Calculated properties

We ran DFT-PBEsol on SiO2 (silicon(IV) oxide) (space group P4_12_12) (α-cristobalite, shear on (001) along [010], other stresses relaxed) and found that its true shear stress (at 1.4% shear strain) is 0.98 GPa, its true shear stress (at 2.4% shear strain) is 1.70 GPa, its true shear stress (at 3% shear strain) is 2.06 GPa, its true shear stress (at 3.5% shear strain) is 2.39 GPa and its true shear stress (at 4.4% shear strain) is 2.84 GPa.

We ran DFT-HSE06 on antimony-site vanadium in BiSbTe3 (space group P2/m) (atomically ordered alloy) (remark: a further charge may be stable; this method missed its lab check) and found that its highest stable charge is 0.00 e and its lowest stable charge is -1 e.

We ran rev-vdW-DF2 on the elementary step CH3CCH* + * → CH2CCH* + H* on Ni2Al3(10-11) with Al termination and found that its C-H distance in the transition state (breaking bond) is 1.63 Å, its magnitude of the transition state's imaginary frequency (rigid slab) is 1055 cm-1, its net Bader charge on the adsorbate in the transition state is -2.76 e and its zero-point correction to the forward barrier is -0.15 eV.

When an unsupported (001) nanosheet comprising 6 cationic layers of m-HfO2 (P21/c) (2×1 cell, bare, 1 Mg_Hf + 1 V_O per 53 Å² cell, dopants in the second cation layer) is calculated with r2SCAN on r2SCAN+rVV10 geometries (remark: not checked against measurements), the solution energy (taking up rock-salt MgO and giving off monoclinic HfO2) is 1.104 eV per Mg and the change on doping in the vacuum-level step (face near the dopants minus far face) is 0.54 eV.

We ran DFT-r2SCAN on a Ga atom (bonded to 5 O and 1 H; to 5 O without the defect; 1.80 Å from the defect) at an O vacancy with one H 4.2 Å away (charge -1; as H on metal; the missing O was bonded to 2 In and 2 Ga; the metals nearest to the vacant site are In at 1.6 Å, Zn at 1.8 Å, Ga at 1.9 Å, Ga at 3.1 Å and Ga at 3.6 Å) in amorphous mixed oxide of indium, gallium and zinc in the atomic proportions 2:3:1 (remark: such values missed their lab check; a learned potential made the glass; it may ionize in a larger cell; metals trap two of the electrons, and in HSE06 such forms are almost never as stable as charge +1) and found that its quadrupole coupling C_Q of ⁷¹Ga is 15.7 MHz and its field-gradient asymmetry η is 0.47.

We ran r2SCAN+rVV10 on rev-vdW-DF2 geometries on an ordered monolayer of the carboxylic acid C3H6O2 (R-COOH → RCOO* + ½ H2, R = ethyl) on clean Au(111) (3.92 molecules/nm², 2 per cell) (remark: not checked against measurements; without the herringbone reconstruction) and found that its reaction energy per molecule (from the uncoated surface and the gas, negative if favourable) is 0.05 eV and its work function of the uncoated surface is 5.30 eV.

We ran r2SCAN with HSE06 band edges on Pd_Al in cubic aluminum monophosphide (atoms exchanged with reservoirs of the pure elements) (remark: not checked against measurements) and found that its formation energy with Fermi level in mid gap is 2.94 eV and its most stable charge with Fermi level in mid gap is 0.00 e.

When the band of the antisymmetric Ti-Cl stretch of Cl bonded to Rh and Ti (one mode per cell) at the reacting site before the step TiCl3* → TiCl2* + Cl* (earlier: TiCl4 dissociates at its bond to Cl) on clean Rh(111) (1.0 nm² per periodic cell) is calculated with DFT-PBEsol (remark: not checked against measurements), the infrared intensity (per cell, field normal to the surface) is 0.1 km/mol.